Calculated properties

## gas-phase dissociative ionization e⁻ + CH2NMe2 → NMe2⁺ + CH2 + 2 e⁻, parent molecule: dimethylaminomethyl radical
ωB97M-V//ωB97X-D3(BJ) results
remark: not checked against measurements; a ground state's spin is unsure; the ion is taken intact, though it has a lower isomer
thermochemical threshold energy at 0 K: 12.95 eV